optB88-vdW//rev-vdW-DF2 run on reaction Pt(CH3)3Cp(g) → Pt(s) + 4 C2H2(g) + 3 H2(g) (remark: this method missed its lab check, putting depositions too far uphill) finished: reaction energy (electronic) = 8.42 eV, free energy of reaction, ΔG_r, at 200 °C and a partial pressure of 1 bar for each gas = 3.53 eV, free energy of reaction, ΔG_r, at 300 °C and a partial pressure of 1 bar for each gas = 2.69 eV, free energy of reaction, ΔG_r, at 400 °C and a partial pressure of 1 bar for each gas = 1.85 eV
ωB97M-V/SMD//B3LYP-D4 run on Si–N bond cleavage in Si(OH)2F-NHSiH3 (a silicon nitride cluster model) by OH⁻ with N(CH3)4⁺ in aqueous solution, reactants plus 3 explicit H2O, preformed etchant complex conc. 1 M, associative mechanism (remark: this method missed its lab check) finished: ΔG(separated reactants → reactant complex) at 25 °C = -36.5 kJ mol⁻¹, first transition-state Gibbs energy referenced to infinitely separated reactants (silicon–oxygen bond formation and 2 hydrogen transfers, 25 °C) = 24.2 kJ mol⁻¹, ΔG of the first intermediate (adduct) vs. separated reactants at 25 °C = -28.3 kJ mol⁻¹, free energy of the hydrogen-transfer transition state TS2 with respect to the isolated reactants at 25 °C = 11.0 kJ mol⁻¹, relative free energy at 25 °C of the adduct formed as the second intermediate, with the sum of the isolated reactants set to zero = 3.7 kJ mol⁻¹, G_rel of the 3rd intermediate (adduct, T = 25 °C, zero at isolated reactants) = -8.4 kJ mol⁻¹
rev-vdW-DF2 run on bare Ru(0001), ordered monolayer of the carboxylic acid C7H5F9O2 (R-COOH → RCOO* + ½ H2, R = 1H,1H,2H,2H-perfluorohexyl), 2.65 molecules per nm², 1 per cell (remark: this kind of calculation missed its lab check; such tilts were far too large) finished: cant angle of the chains from the surface normal = 57 °
PBEsol on HSE06 geometries run on monoclinic zirconium dioxide (space group P21/c), Y atom occupying a Zr lattice site, charge +1, spin 1, about C1 symmetry, nucleus: Zr with 7 O at 2.09 to 2.17 Å, 2.17 Å from the atom with the most spin (remark: a lower, rearranged state exists; the sign means little, as η is near 1) finished: ⁹¹Zr quadrupole coupling constant C_Q = 20.0 MHz